r2SCAN gives Ba2Pd4Sn3 (#64) a R(450 nm) of 41 %, a R(550 nm) of 43 %, a R(633 nm) of 53 % and a R(650 nm) of 54 %.
r2SCAN gives ErZn2 (#74) a R(450 nm) of 43 %, a R(550 nm) of 55 %, a R(633 nm) of 58 % and a R(650 nm) of 61 %.
r2SCAN gives Mg3Pd2Pt2 (#12) a R(450 nm) of 51 %, a R(550 nm) of 56 %, a R(633 nm) of 60 % and a R(650 nm) of 61 %.
r2SCAN gives CoGe2 (#64) a R(450 nm) of 48 %, a R(550 nm) of 46 %, a R(633 nm) of 42 % and a R(650 nm) of 42 %.